Simulation summary

* KLiS [P4/nmm]: Boltzmann equation in r2SCAN average lattice thermal conductivity at 300 K (r2SCAN) 3.34 W/m-K